formula; space group; case; method; remark; change in relaxed work of separation per In atom (bulk-to-surface segregation energy, negative if embrittling) [eV]; change in relaxed work of separation ΔW_sep/W_sep,0 relative to the pure crystal [%]
Co; P63/mmc; cleavage through a sheet of In on Co sites in the (0001) plane, 4.78 In per nm² or 1 per 4 primitive cells of the plane, neutral cell, cut between atomic planes 1.98 Å apart; r²SCAN on rescaled PBEsol geometries; the same calculation in PBEsol missed its lab check; -2.37; -41.1